DFT results

Calculations on B at the In position in ZB InP (electrically neutral) with r²SCAN yield a displacement of B from the lattice site of 0.01 Å. Calculations on B at the Al position in B3 AlSb (electrically neutral) with r²SCAN yield a displacement of B from the lattice site of 0.01 Å.